DFT results

When C13H9CoNO5 (space group C2/c) is calculated with r2SCAN+rVV10 shifted to the HSE06 gap, the E_onset (direct absorption, α = 1/μm) is 3.34 eV, the calculated absorption onset relative to the band gap is 0.30 eV, the E_onset (direct absorption, α = 10/μm) is 3.90 eV, the direct-transition absorption coefficient α(589 nm) is 0.00 per μm and the theoretical maximum power conversion efficiency of a 0.5 μm thick solar cell from direct absorption is 2.2 %.
When YSb3O9 (space group P2_1/m) is calculated with r2SCAN shifted to the HSE06 gap, the E_onset (direct absorption, α = 1/μm) is 3.79 eV, the calculated absorption onset relative to the band gap is 0.41 eV, the E_onset (direct absorption, α = 10/μm) is 4.78 eV, the direct-transition absorption coefficient α(589 nm) is 0.00 per μm and the theoretical maximum power conversion efficiency of a 0.5 μm thick solar cell from direct absorption is 0.3 %.
When Fr3CoBr5 (space group I4/mcm) is calculated with r2SCAN+U+rVV10 shifted to the HSE06 gap, the E_onset (direct absorption, α = 1/μm) is 4.14 eV, the calculated absorption onset relative to the band gap is 0.08 eV, the E_onset (direct absorption, α = 10/μm) is 5.11 eV, the direct-transition absorption coefficient α(589 nm) is 0.00 per μm and the theoretical maximum power conversion efficiency of a 0.5 μm thick solar cell from direct absorption is 0.0 %.
When K3Na2I3Br2 (space group I4/mmm) is calculated with r2SCAN+rVV10 shifted to the HSE06 gap, the E_onset (direct absorption, α = 1/μm) is 4.52 eV, the calculated absorption onset relative to the band gap is 0.05 eV, the E_onset (direct absorption, α = 10/μm) is 5.81 eV, the direct-transition absorption coefficient α(589 nm) is 0.00 per μm and the theoretical maximum power conversion efficiency of a 0.5 μm thick solar cell from direct absorption is 0.0 %.
When zinc thioaluminate (ZnAl2S4) (space group Pm) is calculated with r2SCAN shifted to the HSE06 gap, the E_onset (direct absorption, α = 1/μm) is 4.17 eV, the calculated absorption onset relative to the band gap is 1.14 eV, the E_onset (direct absorption, α = 10/μm) is 4.96 eV, the direct-transition absorption coefficient α(589 nm) is 0.00 per μm and the theoretical maximum power conversion efficiency of a 0.5 μm thick solar cell from direct absorption is 0.4 %.
We ran r2SCAN shifted to the HSE06 gap on Na2AgYF6 (space group P2_1/c) and found that its E_onset (direct absorption, α = 1/μm) is 5.81 eV, its calculated absorption onset relative to the band gap is 1.01 eV, its E_onset (direct absorption, α = 10/μm) is 7.97 eV, its direct-transition absorption coefficient α(589 nm) is 0.00 per μm and its theoretical maximum power conversion efficiency of a 0.5 μm thick solar cell from direct absorption is 0.0 %.
We ran r2SCAN+U shifted to the HSE06 gap on CoFeP4O12 (space group C2/c) and found that its E_onset (direct absorption, α = 1/μm) is 3.47 eV, its calculated absorption onset relative to the band gap is 0.01 eV, its E_onset (direct absorption, α = 10/μm) is 7.38 eV, its direct-transition absorption coefficient α(589 nm) is 0.00 per μm and its theoretical maximum power conversion efficiency of a 0.5 μm thick solar cell from direct absorption is 0.2 %.
When CsV3O6(TeO3)2 (space group P6_3) is calculated with r2SCAN shifted to the HSE06 gap, the E_onset (direct absorption, α = 1/μm) is 4.18 eV, the calculated absorption onset relative to the band gap is 0.05 eV, the E_onset (direct absorption, α = 10/μm) is 4.49 eV, the direct-transition absorption coefficient α(589 nm) is 0.00 per μm and the theoretical maximum power conversion efficiency of a 0.5 μm thick solar cell from direct absorption is 0.0 %.
We ran r2SCAN+U shifted to the HSE06 gap on Pb2CrF7 (space group P2_1/c) and found that its E_onset (direct absorption, α = 1/μm) is 5.27 eV, its calculated absorption onset relative to the band gap is 0.19 eV, its E_onset (direct absorption, α = 10/μm) is 6.75 eV, its direct-transition absorption coefficient α(589 nm) is 0.00 per μm and its theoretical maximum power conversion efficiency of a 0.5 μm thick solar cell from direct absorption is 0.0 %.
When LaAs3O9 (space group C2221) is calculated with r2SCAN shifted to the HSE06 gap, the E_onset (direct absorption, α = 1/μm) is 5.83 eV, the calculated absorption onset relative to the band gap is 0.60 eV, the E_onset (direct absorption, α = 10/μm) is 6.26 eV, the direct-transition absorption coefficient α(589 nm) is 0.00 per μm and the theoretical maximum power conversion efficiency of a 0.5 μm thick solar cell from direct absorption is 0.0 %.
We ran r2SCAN shifted to the HSE06 gap on Ca2PdF6 (space group P4_2/mnm) and found that its E_onset (direct absorption, α = 1/μm) is 4.37 eV, its calculated absorption onset relative to the band gap is 0.09 eV, its E_onset (direct absorption, α = 10/μm) is 4.41 eV, its direct-transition absorption coefficient α(589 nm) is 0.00 per μm and its theoretical maximum power conversion efficiency of a 0.5 μm thick solar cell from direct absorption is 0.0 %.
We ran r2SCAN shifted to the HSE06 gap on EuTiO3Cl (space group C2/m) and found that its E_onset (direct absorption, α = 1/μm) is 3.12 eV, its calculated absorption onset relative to the band gap is 0.06 eV, its E_onset (direct absorption, α = 10/μm) is 3.24 eV, its direct-transition absorption coefficient α(589 nm) is 0.00 per μm and its theoretical maximum power conversion efficiency of a 0.5 μm thick solar cell from direct absorption is 3.2 %.